Computed values

We ran r2SCAN+rVV10 with HSE06 band edges on In substituting for Sn in HfSnS3 (hafnium tin sulfide) [#62] and found that its trap level E_t − E_v (0/-1) is 0.77 eV and its trap depth E_c − E_t (0/-1) is 0.90 eV. When interstitial Nb in DyNbO4 [I41/a] is calculated with HSE06 hybrid DFT (remark: further charges may be stable; 4f levels left out), the trap level E_t − E_v (+5/+3) is 2.86 eV, the trap depth E_c − E_t (+5/+3) is 2.60 eV, the trap level E_t − E_v (+3/+2) is 3.19 eV, the trap depth E_c − E_t (+3/+2) is 2.27 eV, the trap level E_t − E_v (+2/+1) is 3.30 eV and the trap depth E_c − E_t (+2/+1) is 2.16 eV. We ran HSE06 hybrid DFT on a F–vacancy defect pair (F_S–Vac_S) in 2H-MoS2 (remark: F_S–v_S(+1) has its parts in two layers) and found that its trap level E_t − E_v (+1/0) is 0.26 eV and its trap depth E_c − E_t (+1/0) is 1.17 eV. When Pb substituting for Bi in Bi3In5S12 (bismuth indium sulfide) [#12] (Wyck. 4i, x/a = 0.45, y/b = 0, z/c = 0.29) is calculated with DD-RSH-CAM, the trap level E_t − E_v (+1/-1) is 0.30 eV and the trap depth E_c − E_t (+1/-1) is 1.93 eV. When a P vacancy defect in BaSi7P10 [#1] (1a position with (x, y, z) = (0.54, 0.17, 0.91)) is calculated with HSE06 hybrid DFT, the trap level E_t − E_v (+1/0) is 0.78 eV, the trap depth E_c − E_t (+1/0) is 0.60 eV, the trap level E_t − E_v (0/-1) is 1.13 eV and the trap depth E_c − E_t (0/-1) is 0.25 eV. When Mo in an interstitial position in monoclinic HfO2 is calculated with HSE06 hybrid DFT (remark: further charges may be stable), the trap level E_t − E_v (+3/+2) is 2.79 eV, the trap depth E_c − E_t (+3/+2) is 2.92 eV, the trap level E_t − E_v (+2/+1) is 3.38 eV, the trap depth E_c − E_t (+2/+1) is 2.34 eV, the trap level E_t − E_v (+1/0) is 4.37 eV and the trap depth E_c − E_t (+1/0) is 1.35 eV. We ran r2SCAN with HSE06 band edges on Nb substituting for W in Sc2W3O12 (scandium tungsten oxide) [#60] (8d site (0.14, 0.4, 0.38)) (remark: further charges may be stable) and found that its trap level E_t − E_v (+2/-1) is 1.44 eV and its trap depth E_c − E_t (+2/-1) is 4.31 eV. When N substituting for Se in BaHgSe2 (barium mercury selenide) [#26] (at (0.5, 0.02, 0.28) on the 2b Wyckoff position) is calculated with r2SCAN+rVV10 with HSE06 band edges, the trap level E_t − E_v (+2/+1) is 0.36 eV, the trap depth E_c − E_t (+2/+1) is 1.21 eV, the trap level E_t − E_v (+1/0) is 0.65 eV, the trap depth E_c − E_t (+1/0) is 0.91 eV, the trap level E_t − E_v (0/-1) is 0.69 eV and the trap depth E_c − E_t (0/-1) is 0.88 eV. We ran r2SCAN meta-GGA on B substituting for Ge in hexagonal GeO2 (remark: the host may rearrange around B_Ge(+1)) and found that its trap level E_t − E_v (+1/0) is 0.01 eV. When Sc vacancy in cubic Sc2O3 [Ia-3] (site 8a at 0 0 0) is calculated with HSE06 hybrid DFT (remark: further charges may be stable), the trap level E_t − E_v (0/-2) is 1.50 eV, the trap depth E_c − E_t (0/-2) is 4.22 eV, the trap level E_t − E_v (-2/-3) is 1.53 eV and the trap depth E_c − E_t (-2/-3) is 4.19 eV. When Cr on Ga's site in GaAl4P5 [Imm2] is calculated with HSE06 hybrid DFT, the trap level E_t − E_v (+1/0) is 0.53 eV, the trap depth E_c − E_t (+1/0) is 1.74 eV, the trap level E_t − E_v (0/-1) is 1.29 eV and the trap depth E_c − E_t (0/-1) is 0.99 eV. We ran r2SCAN meta-GGA on a Si–vacancy defect pair (Si_Sb–Vac_Sb) in zinc-blende GaSb (remark: Si_Sb–v_Sb can rearrange into a lower defect) and found that its trap level E_t − E_v (+2/0) is -0.14 eV.